Sc2Zn (space group I4/mmm), (100) surface, 8.1 Å film by DFT (r2SCAN) => density of states within about 0.2 eV of the Fermi energy 1.142 states/eV per atom
B2 ScPt (space group Pm-3m), (110) surface, 13.8 Å film by HSE12 => density of states within about 0.2 eV of the Fermi energy 0.462 states/eV per atom
Ta2Nb2Mn (space group I4/mmm) by hybrid DFT (HSE06) => density of states within about 0.2 eV of the Fermi energy 0.675 states/eV per atom
AgIn8 (space group I4/mmm), (110) surface, 13.9 Å film by r²SCAN+SOC => density of states within about 0.2 eV of the Fermi energy 0.405 states/eV per atom
FePt3Ni4 (space group Immm), (010) surface, 3.7 Å film by r²SCAN+rVV10 => density of states within about 0.2 eV of the Fermi energy 0.998 states/eV per atom, spin polarization P close to the Fermi level -67.54 %, highest spin moment of any atom 3.486 μB
CaRh2GaSi (space group P4/nmm), (100) surface, 4.1 Å film by hybrid DFT (HSE06) => density of states within about 0.2 eV of the Fermi energy 0.503 states/eV per atom
Mg8Rh2Au (space group C2/m), (001) surface, 12.4 Å film by hybrid DFT (HSE06) (remark: doubtful) => density of states within about 0.2 eV of the Fermi energy 0.286 states/eV per atom
TiPd2Sn, (110)-cut slab, about 9 Å thick, with Fe for the outermost Pd by MVS (remark: doubtful) => density of states within about 0.2 eV of the Fermi energy 0.623 states/eV per atom, spin polarization P close to the Fermi level -16.63 %, highest spin moment of any atom 2.692 μB
Mg4IrCu2, (0001)-cut slab, about 14 Å thick (on the ordered crystal's own axes), with Al for the outermost Mg by v2-sregTM => density of states within about 0.2 eV of the Fermi energy 0.460 states/eV per atom
Ta2NiSi2 (space group C2/m), (100) surface, 8.3 Å film by DFT (LDA) => density of states within about 0.2 eV of the Fermi energy 0.739 states/eV per atom
FeGa2Al6 (space group P-62m), (10-10) surface, 6.1 Å film by DFT (LDA) => density of states within about 0.2 eV of the Fermi energy 0.571 states/eV per atom, spin polarization P close to the Fermi level -17.03 %, highest spin moment of any atom 0.650 μB
YFePdSi2 (space group I-4m2), (100) surface, 11.8 Å film by HISS => density of states within about 0.2 eV of the Fermi energy 0.307 states/eV per atom, spin polarization P close to the Fermi level 23.05 %, highest spin moment of any atom 2.762 μB
Pd3Se2 (space group Cmcm) by DFT (PBEsol) => density of states within about 0.2 eV of the Fermi energy 0.604 states/eV per atom, shear modulus (VRH average) 34.40 GPa, modulus of elasticity (Hill average) 95.52 GPa, Voigt-Reuss-Hill Poisson ratio ν_VRH 0.388, aggregate compressional wave velocity V_P 4.454 km s⁻¹, polycrystalline transverse sound velocity 1.903 km s⁻¹
SrAu6Si (space group R-3m), (10-10) surface, 5.8 Å film by DFT (r2SCAN) (remark: doubtful) => density of states within about 0.2 eV of the Fermi energy 0.363 states/eV per atom
Zr2Ge (space group I4/mmm) by optPBE-vdW => density of states within about 0.2 eV of the Fermi energy 0.591 states/eV per atom
Sc3CoIn2 (space group P4/mmm), (110) surface, 6.7 Å film by DFT (r2SCAN) => density of states within about 0.2 eV of the Fermi energy 0.691 states/eV per atom, spin polarization P close to the Fermi level 9.79 %, highest spin moment of any atom 1.609 μB
Zr3C2 (space group R-3m), (11-20) surface, 6.6 Å film by hybrid DFT (HSE06) => density of states within about 0.2 eV of the Fermi energy 0.594 states/eV per atom
LaAgPb (space group P63mc), (11-20) surface, 9.7 Å film by DFT (r2SCAN) => density of states within about 0.2 eV of the Fermi energy 0.263 states/eV per atom
AgAl7 (space group R-3m), (11-20) surface, 4.3 Å film by SOGGA => density of states within about 0.2 eV of the Fermi energy 0.424 states/eV per atom
Mg2Rh3Si (space group Cmmm), (010) surface, 6.3 Å film by hybrid DFT (HSE06) => density of states within about 0.2 eV of the Fermi energy 0.196 states/eV per atom
BaCa2Sn (space group Cmcm), (001) surface, 18.0 Å film by DFT (PBEsol) => density of states within about 0.2 eV of the Fermi energy 0.947 states/eV per atom
AuBi, (110)-cut slab, about 10 Å thick, with Pd for the outermost Au by DFT (r2SCAN) => density of states within about 0.2 eV of the Fermi energy 0.664 states/eV per atom
Y2Pt2Bi (space group P4/mbm), (100) surface, 15.8 Å film by r²SCAN+SOC (remark: doubtful) => density of states within about 0.2 eV of the Fermi energy 0.426 states/eV per atom
V3Mo3Si2 (space group R32) by vdW-DF3-opt2 => density of states within about 0.2 eV of the Fermi energy 0.422 states/eV per atom